Crystal; Space group; System; Method; Result
tetragonal Al4 Ba1 Zn3; No. 123; -; DFT-LDA; ΔEf -0.19 eV per atom
cubic Ba1 Cd4 La1; No. 216; -; BEEF-vdW; mean density of states in a window of roughly ±0.2 eV centred on EF 0.815 states/eV per atom
orthorhombic Nb1 Rh1; No. 65; -; HSE; "mean density of states in a window of roughly ±0.2 eV centred on EF 0.677 states/eV per atom; mean Fermi speed 4.427 10⁵ m/s"
chalcopyrite magnesium germanium diphosphide; -; ε_biax = -1% in the (100) plane; HISS+SOC; lowest Γ-point phonon frequency excluding acoustic modes (imaginary reported as negative) 121.2 cm⁻¹